DFT results

Calculations on the titanium copper boride Ti2CuB2 in Cmmm with GGA-PBEsol yield a minimum optical phonon frequency ω_min at the Γ point (imaginary modes negative) of 191.9 cm^-1.

Calculations on Cu5Al intermetallic in F-43m with GGA-PBEsol yield a minimum optical phonon frequency ω_min at the Γ point (imaginary modes negative) of -25.22 cm^-1.

With HSE, we obtain for Ir4Sb4Se3S in R3 (in the Ir4Bi4Se3S lattice) a minimum optical phonon frequency ω_min at the Γ point (imaginary modes negative) of 100.8 cm^-1.

With r2SCAN+D3(BJ), we obtain for PtTiS3Te in P3m1 a minimum optical phonon frequency ω_min at the Γ point (imaginary modes negative) of 33.61 cm^-1.